Calculated properties

We ran Meep, on r2SCAN on AuHg (space group No. 194) and found that its extinction ratio of the wire-grid polariser at a wavelength of 248 nm is 14.5 dB and its wire grid polarizer transmission (248 nm) is 39 %.
When In5Bi2Te (space group No. 8) is calculated with r2SCAN+rVV10, the cell volume per atom is 29.0 A^3/atom.